Computed values

Sc6Sb3As2Se (space group C2/m) was studied in r2SCAN, where its states at Fermi level with spin-orbit coupling equals 0.23 per eV per atom.
Within r2SCAN, orthorhombic Au1 Ge2 P4 Si1 (space group Fmm2, orthorhombic) is found to have a states at Fermi level with spin-orbit coupling of 0.18 per eV per atom.
Within r2SCAN, tetragonal Cr1 Sb5 Ti10 (space group I422, tetragonal) is found to have a states at Fermi level with spin-orbit coupling of 0.78 per eV per atom.
tetragonal Ir2 Y5 Zn1 (space group I4/mcm, tetragonal) was studied in r2SCAN, where its states at Fermi level with spin-orbit coupling equals 0.66 per eV per atom and its cohesive energy with spin-orbit coupling equals 4.97 eV/atom.